First-principles data

HSE06 on r²SCAN geometries run on Si (Fd-3m) with Mn on 3.12% of the Si sites (1.5×10²¹ cm⁻³), periodic array of neutral dopants, at the undoped r2SCAN lattice, no spin-orbit coupling (remark: not checked against measurements; unreliable, as the coarse k-mesh may polarize the carriers falsely; its carriers are neither clearly free nor bound) finished: spin splitting of the conduction band edge (minority minus majority) = -0.180 eV